Computed values

Measurements on bulk Se0.5Te0.5 (alloy, P3121) find an optical gap of 0.75 eV (approximate, nominal composition, optical absorption). According to GGA-PBE, the (100) facet of monoclinic TeSe in C2 (22.0 Å thick film) has a calculated E_g^dir of 0.765 eV.